First-principles data

compound	case	method	remark	result
a-Al2O3 slab with 7.2 surface OH per nm²	MoOCl4 adsorbed on a full inhibitor layer of ethanol (bound by EtOH + OH* → C2H5O* + H2O; 5.4 per nm²), less one molecule per cell,, 1.11 nm² supercell, gas pressure 10 Pa	transition-state theory on optB88-vdW//r²SCAN+rVV10	not checked against measurements; one patch of a glass that a learned potential made; the slab has a lower form; with estimated vibrations	log10 of the equilibrium fractional coverage by the intact molecule at 400 °C, ignoring reactions -5.7
a-HfO2 slab with 6.7 surface OH per nm²	bis(ethylcyclopentadienyl)ruthenium adsorbed on a full inhibitor layer of ethanol (bound by EtOH + OH* → C2H5O* + H2O; 5.9 per nm²), 1.19 nm² supercell, gas pressure 10 Pa	transition-state theory on r²SCAN+rVV10	not checked against measurements; one patch of a glass that a learned potential made; with estimated vibrations	log10 of the equilibrium fractional coverage by the intact molecule at 250 °C, ignoring reactions -7.7
bare TiN(100)	bis(ethylcyclopentadienyl)ruthenium adsorbed on a full inhibitor layer of butylphosphonic acid (bound by BuPO3H2 → PC4H10O3* + ½ H2; 5.6 per nm²), 1.78 nm² cell, gas at 10 Pa	transition-state theory on r²SCAN+rVV10	not checked against measurements; its electronic state is in doubt; with estimated vibrations	log10 of the equilibrium fractional coverage by the intact molecule at 250 °C, ignoring reactions -10.8
a-SiO2 slab with 4.1 surface OH per nm²	(diisopropylamino)silane adsorbed, 1.45 nm² supercell, gas pressure 10 Pa	transition-state theory on r²SCAN+rVV10	not checked against measurements; one patch of a glass that a learned potential made; the reference surface relaxed to a lower form; the slab has a lower form	log10 of the equilibrium fractional coverage by the intact molecule at 250 °C, ignoring reactions -5.4
a-Si3N4 surface bearing 4.3 NH2 groups and 4.3 NH groups per nm²	tricarbonyl(trimethylenemethane)ruthenium adsorbed on a full inhibitor layer of methanesulfonic acid (bound by MeSO3H + NH2* → CH3SO3* + NH3; 3.4 per nm²), less one molecule per cell,, 1.16 nm² supercell, gas pressure 10 Pa	transition-state theory on optB88-vdW//r²SCAN+rVV10	not checked against measurements; one patch of a glass that a learned potential made; the slab has a lower form; with estimated vibrations	log10 of the equilibrium fractional coverage by the intact molecule at 250 °C, ignoring reactions -6.4
amorphous TiO2 with 4.1 OH per nm²	HfCl4 adsorbed on a full inhibitor layer of acetylacetone (enol) (bound by Hacac + OH* → C5H7O2* + H2O; 2.0 per nm²), 1.46 nm² cell, gas at 10 Pa	transition-state theory on r²SCAN+rVV10	not checked against measurements; one patch of a glass that a learned potential made; with estimated vibrations	log10 of the equilibrium fractional coverage by the intact molecule at 250 °C, ignoring reactions 0.0
H-passivated Si(100)-2×1 with each dimer atom bonded to one H	HfCl4 adsorbed on a full inhibitor layer of butylphosphonic acid (bound by BuPO3H2 + H* → PC4H10O3* + H2; 5.1 per nm²), 1.18 nm² supercell, gas pressure 10 Pa	transition-state theory on rev-vdW-DF2//r²SCAN+rVV10	not checked against measurements; with estimated vibrations	log10 of the equilibrium fractional coverage by the intact molecule at 250 °C, ignoring reactions -8.9
bare W(110)	bis(diethylamino)silane adsorbed on a full inhibitor layer of (dimethylamino)trimethylsilane (bound by SiMe3(NMe2) → SiC5H14N* + ½ H2; 2.0 per nm²), 1.48 nm² cell, gas at 10 Pa	transition-state theory on r²SCAN+rVV10	not checked against measurements; it binds more strongly between the inhibitors; rates may be too high at low temperature; with estimated vibrations	log10 of the equilibrium fractional coverage by the intact molecule at 250 °C, ignoring reactions -9.6
clean Ru(0001)	triethylaluminium adsorbed on a full inhibitor layer of aniline (bound by aniline → C6H6N* + ½ H2; 1.9 per nm²), 1.57 nm² supercell, gas pressure 10 Pa	transition-state theory on optB88-vdW//r²SCAN+rVV10	not checked against measurements; with estimated vibrations	log10 of the equilibrium fractional coverage by the intact molecule at 250 °C, ignoring reactions 0.0
clean TiSi2(001) with the C54 structure	bis(2,4-dimethylpentadienyl)ruthenium adsorbed, 1.57 nm² supercell, gas pressure 10 Pa	transition-state theory on r²SCAN+rVV10	not checked against measurements; crowded by its periodic images; includes a rearrangement of the surface; the adsorbed molecule has a nearly broken bond; the slab has a lower form	log10 of the equilibrium fractional coverage by the intact molecule at 250 °C, ignoring reactions 0.0
clean Cu(111)	tetrakis(ethylmethylamido)hafnium adsorbed on a full inhibitor layer of acetic acid (bound by AcOH → C2H3O2* + ½ H2; 6.7 per nm²), 1.48 nm² supercell, gas pressure 10 Pa	transition-state theory on optB88-vdW//r²SCAN+rVV10	not checked against measurements; with estimated vibrations	log10 of the equilibrium fractional coverage by the intact molecule at 250 °C, ignoring reactions -9.7
bare WC(0001), ending in W	HfCl4 adsorbed, 0.88 nm² supercell, gas pressure 10 Pa	transition-state theory on rev-vdW-DF2//r²SCAN+rVV10	not checked against measurements; a lower, reacted state exists; the adsorbed molecule has a nearly broken bond	log10 of the equilibrium fractional coverage by the intact molecule at 250 °C, ignoring reactions 0.0
a-InGaZnO4 slab with 6.9 surface OH per nm²	tetrakis(dimethylamido)hafnium adsorbed on a full inhibitor layer of (dimethylamino)trimethylsilane (bound by SiMe3(NMe2) + H* → SiC3H9* + C2H7N; 3.4 per nm²), 1.16 nm² supercell, gas pressure 10 Pa	transition-state theory on r²SCAN+rVV10	not checked against measurements; one patch of a glass that a learned potential made; the slab has a lower form; with estimated vibrations	log10 of the equilibrium fractional coverage by the intact molecule at 250 °C, ignoring reactions -10.2
AlN(0001), with NH2 on three in four of the top Al atoms and NH3 on the rest, carrying the product of N-H* + MoCl5 → N-MoCl4* + HCl	H2 adsorbed, 1.00 nm² cell, gas at 10 Pa	transition-state theory on HSE06-D3(BJ)//r²SCAN+rVV10	not checked against measurements; the polar slab has an unscreened field; the precursor's own reaction is doubtful	log10 of the equilibrium fractional coverage by the intact molecule at 250 °C, ignoring reactions -7.6
a-Ta2O5 slab with 4.7 surface OH per nm²	H2 adsorbed on a full inhibitor layer of bis(dimethylamino)dimethylsilane (bound by SiMe2(NMe2)2 + H* → SiC4H12N* + C2H7N; 3.1 per nm²), 1.27 nm² supercell, gas pressure 10 Pa	transition-state theory on r²SCAN+rVV10	this method missed its lab check on layers' densities and losses; one patch of a glass that a learned potential made; the slab has a lower form	log10 of the equilibrium fractional coverage by the intact molecule at 250 °C, ignoring reactions -6.7
clean Ir(111)	RuO4 adsorbed, 1.02 nm² supercell, gas pressure 10 Pa	transition-state theory on optB88-vdW//r²SCAN+rVV10	not checked against measurements; a lower, reacted state exists	log10 of the equilibrium fractional coverage by the intact molecule at 250 °C, ignoring reactions 0.0